Simulation summary

β-trisilicon tetranitride (#176), potassium dopant on a silicon site by HSE06 (remark: the host's gap may be too narrow) => triple acceptor level (-2/-3) above Ev 2.68 eV, triple acceptor level (-2/-3) below Ec 3.09 eV
adsorbed Ni atom (Ni_ad) on free-standing monolayer 1T-SnS2 by HSE06 (remark: the defect holds the carrier little better than the perfect sheet does; a charge is only barely stable; such values missed their lab check) => double donor level (+2/+1) above Ev 0.20 eV, double donor level (+2/+1) below Ec 2.33 eV, ε(+2/+1) − E_vac -7.24 eV
A-type lanthanum sesquioxide, rhodium dopant on a lanthanum site by r2SCAN with HSE06 band edges (remark: less sure for a partly filled d or f shell; r2SCAN misplaces the host's 4f levels; a charge may not be stable; the host's gap may be too narrow) => double donor level (+2/+1) above Ev 1.48 eV, double donor level (+2/+1) below Ec 3.80 eV, donor level (+1/0) above Ev 1.52 eV, donor ionization energy (+1/0) 3.76 eV
Al_Sn in free-standing monolayer 1T-SnSe2 by HSE06 (remark: one charge is never the lowest in HSE06 (negative U); such values missed their lab check) => donor level (+1/0) above Ev 1.01 eV, donor ionization energy (+1/0) 0.51 eV, ε(+1/0) − E_vac -5.56 eV, acceptor ionization energy (0/-1) 0.39 eV, acceptor level (0/-1) below Ec 1.13 eV, ε(0/-1) − E_vac -6.19 eV
indium gallium zinc oxide (#10), hydrogen interstitial defect next to an indium vacancy defect, chemically ordered cations, lowest-energy relaxed structure in each charge state by DD-r2SCAN (remark: not checked against measurements) => double acceptor level (-1/-2) above Ev 1.92 eV, d(ET − EV)/dp, -1/-2 level -6 meV/GPa, linear pressure coefficient of E_CBM − ε(-1/-2) 29 meV/GPa
zinc-blende Si0.5Ge0.5 (#216), nickel dopant on a silicon site, ordered alloy, total magnetic moment 1 μB for q = -1 and 2 μB for q = -2 by HSE06 (remark: the spin is unsure) => double acceptor level (-1/-2) above Ev 0.67 eV, double acceptor level (-1/-2) below Ec 0.42 eV
diamond (carbon), copper interstitial defect by G₀W₀@r2SCAN + r2SCAN relaxation energies (remark: a lower state may be missing; less sure for a partly filled d or f shell; the host's gap may be too narrow; not converged with the cell's size; not checked against measurements) => donor level (+1/0) above Ev 3.63 eV
Cu substitutional at the Ga site of freestanding single-layer GaS by r2SCAN+rVV10 (remark: such values missed their lab check) => double donor level (+2/+1) above Ev -0.95 eV, double donor level (+2/+1) below Ec 3.76 eV, ε(+2/+1) − E_vac -7.44 eV, donor level (+1/0) above Ev -0.32 eV, donor ionization energy (+1/0) 3.12 eV, ε(+1/0) − E_vac -6.81 eV
wurtzite AlN (P63mc), P on N's site by r2SCAN with HSE06 band edges (remark: an unsure finite-size correction; the host's gap may be too narrow) => transition level (+3/+1) above Ev 0.46 eV, transition level (+3/+1) below Ec 5.14 eV
O_i in a-In-Ga-Zn-O (In:Ga:Zn = 1:3:6), at a site where it rests at charge 0 as a peroxide ion, with O bonded to Ga at 1.92 Å, Zn at 2.13 Å, Zn at 2.19 Å, and O bonded to Zn at 2.08 Å, Ga at 2.08 Å by HSE06 (relaxed in HSE06) (remark: a learned potential made the glass; not checked against measurements, and a related check on crystals missed; one site in one model; includes a lasting rearrangement of the glass) => transition level (0/-2) above Ev 1.28 eV
HfO2 (Pca21), interstitial Ta by G₀W₀@r2SCAN + r2SCAN relaxation energies (remark: a lower state may be missing; spin-orbit coupling matters here, and is left out; less sure for a partly filled d or f shell; an unsure finite-size correction; the host's gap may be too narrow; not converged with the cell's size; not checked against measurements) => transition level (+5/+4) above Ev 2.83 eV
gallium mononitride, boron interstitial defect by G₀W₀@r2SCAN + r2SCAN relaxation energies (remark: a lower state may be missing; a charge may not be stable; the host's gap may be too narrow; not converged with the cell's size; not checked against measurements) => acceptor ionization energy (0/-1) 3.28 eV
β-gallium sesquioxide, nitrogen dopant on an oxygen site, O site with 3 Ga ligands, mean bond length 1.91 Å, net spin moment 1 μB when the charge is +2 and 0 μB when it is +1, metastable geometry at charge +1 by r²SCAN (remark: this method missed its lab check) => double donor level (+2/+1) above Ev 1.21 eV, double donor level (+2/+1) below Ec 1.81 eV
α-Al2O3 (R-3c), vacancy of Al, net spin 2 μB at charge +1 and 3 μB at charge 0, in a metastable form at charge +1 by HISS (remark: may be a broken-symmetry spin state; the spin is unsure; this method missed its lab check) => donor level (+1/0) above Ev 1.48 eV, donor ionization energy (+1/0) 7.96 eV
Cu2O (Pn-3m), C on Cu's site by HSE06 + a hydrogenic model with r2SCAN's band mass (remark: spin-orbit coupling matters here, and is left out) => donor level (+1/0) above Ev 1.88 eV, donor ionization energy (+1/0) 0.15 eV
HfZrO4 (P21), As on O's site, an ordered alloy, on the 2a site with 2 Zr + 1 Hf + 1 O neighbours at a mean 2.21 Å by r2SCAN with HSE06 band edges (remark: an unsure finite-size correction; the host's gap may be too narrow; this method missed its lab check) => transition level (+7/+5) above Ev 1.77 eV, transition level (+7/+5) below Ec 3.94 eV, transition level (+5/+3) above Ev 2.14 eV, transition level (+5/+3) below Ec 3.56 eV